DFT results

| crystal | system | functional | remark | change in the barrier to electrons at the gate electrode (positive when the effective work function goes up) [eV] |
|---|---|---|---|---|
| TiN(001)/a-HfO₂/TiN(001) stack with an interstitial B | interface #1, 1.3 Å from the electrode's outermost atomic layer, 8.6×10¹³/cm² | hybrid DFT (HSE06) | one site in one model; another form of the defect shifts it differently; only its sign was checked against measurements | 0.01 |
| Al on N's site in a stack of amorphous ZrO₂ between TiN(001) electrodes with 5.2 more O per nm² | 1.8 Å from the outer electrode plane, interface 1, nearest neighbours 5 Ti, 8.6×10¹³ per cm² | LAK | one site in one model; the defect moves or rebonds away from this site; includes another atom's leaving its site; includes a wider rearrangement of the stack; only its sign was checked against measurements | -0.82 |
| Si_Ru in a Ru(0001)/amorphous Al₂O₃/Ru(0001) structure | electrode plane in contact with the oxide, interface 1, first shell of 1 O + 9 Ru, defect coverage 10.5×10¹³ cm⁻² | DFT (r2SCAN) | one site in one model; only its sign was checked against measurements | -0.10 |